{"formula": "AuAg", "sg": "P63/mmc", "xc": "MACE-MPA-0 (machine-learned potential)", "ΔHf [eV per atom]": 0.16, "measured": "Ag0.5Au0.5 (alloy, Fm-3m): formation enthalpy -0.95 kcal/mol (solid solution)"}
{"formula": "Ge5SnN8", "sg": "R-3m", "xc": "PBE", "remark": "doubtful: it includes the strain energy of another functional's geometry", "ΔHf [eV per atom]": 0.21}